{"formula": "hydroxylated monoclinic ZrO2(-111), with 4.5 bridging OH per nm²", "case": "surface Zr atom (bonded to 6 O, and to C of the adsorbate; 1.6 Å below the adsorbate-free surface's top heavy atom) beside intact adsorbed pyrrole, coverage 0.75 per nm²", "xc": "HSE06 ΔSCF on r2SCAN+rVV10 geometries", "remark": "its lab check passed, but had no case like this; its calibration, in a metal, may not carry over; less sure for a transition metal in a compound", "Zr 3d5/2 BE (vs. E_vac of the adsorbate-free surface, one-point calibration to experiment) [eV]": 185.89}
{"formula": "the reactant complex of the gas-phase ligand exchange Sn(N(CH3)2)4 + AlCl3 → Sn(N(CH3)2)3Cl + Al(N(CH3)2)Cl2", "case": "singlet", "xc": "ωB97X-D3(BJ)", "molar entropy at 298 K and 1 bar referenced to the isolated reactants [J/(mol K)]": -188.6, "sum of Hirshfeld charges on the atoms of the first reactant [e]": 0.28}
{"formula": "monoclinic hafnium(IV) oxide", "case": "yttrium–tungsten defect pair (Y_Hf–W_Hf), most stable configuration of each charge state", "xc": "DFT-r2SCAN", "remark": "the supercell may bias an open shell's anisotropy; not checked against measurements", "lowest principal elastic dipole moment at charge -1 and E_F = E_v (positive sign: defect expands the lattice) [eV]": 3.8, "intermediate principal value of the elastic dipole tensor (positive = expansive) for charge state -1, Fermi level at the VBM [eV]": 5.2, "maximum principal elastic dipole, charge -1, E_F − E_VBM = 0 (positive for expansion) [eV]": 10.3}
{"formula": "P3̅m1 HfS2 with Nb at 3.1×10²⁰ cm⁻³ on 2.08% of Hf sites", "case": "bulk layered crystal, periodic array of neutral dopants, at the undoped r2SCAN+rVV10 lattice, site symmetry 2/m, no spin-orbit coupling", "xc": "TASK on r2SCAN+rVV10 geometries", "remark": "not checked against measurements", "calculated intrinsic band gap of the host material [eV]": 1.941}
{"formula": "SiH3SiH2SiH2 on Si-terminated Mo3Si(110) with 8.9 Cl atoms per nm² preadsorbed", "case": "in-plane cell area 1.35 nm²", "xc": "r2SCAN+rVV10//rev-vdW-DF2", "remark": "the same calculation in rev-vdW-DF2 missed its lab check on clean surfaces; the surface itself rearranges; the layer rearranges into a higher form than its reference, and a lower one may exist; an adsorbed state may be short-lived; an adsorbate has partly split", "ΔΔE_ads vs. clean surface (positive = weaker binding) [eV]": 2.44}
{"formula": "O/NiSi(010) (Ni–Si-terminated surface)", "case": "axes b < a < c, the most weakly bound atom of an adsorbed layer of 10.4 O atoms/nm² (6 per cell), with the others left on the surface, most stable site", "xc": "rev-vdW-DF2", "O vibrational frequency (lowest of three modes, frozen lattice) [cm⁻¹]": 221, "middle of the three vibrational frequencies of O (host atoms fixed) [cm⁻¹]": 555, "largest of the three oxygen vibration frequencies in the rigid-lattice approximation [cm⁻¹]": 761}
{"formula": "the reaction SiH2Cl2* → SiH2Cl* + Cl* on Si-terminated NiSi2(111) precovered with 8.7 Cl per nm²", "case": "1.15 nm² cell", "xc": "harmonic transition-state theory on optB88-vdW//rev-vdW-DF2", "remark": "the same calculation in rev-vdW-DF2 missed its lab check on clean surfaces' barriers; the surface itself rearranges; the barrier may be too high, as the path starts above the reactants' lowest state; the layer rearranges into a higher form than its reference, and a lower one may exist", "log₁₀ of the forward rate constant k_f (s⁻¹) at 200 °C": -22.1, "log₁₀ of the forward rate constant k_f (s⁻¹) at 300 °C": -16.3, "log₁₀ of the forward rate constant k_f (s⁻¹) at 400 °C": -12.2}
{"formula": "Ta2C", "sg": "P-3m1", "case": "Ir migration by the interstitial mechanism", "xc": "PBEsol on r2SCAN geometries", "remark": "not checked against measurements", "migration barrier within the (001) plane [eV]": 3.57, "upper bound on the migration barrier for three-dimensional diffusion [eV]": 3.94, "dissolution energy of Ir at the rate-limiting saddle point (reference: bulk iridium) [eV]": 8.72}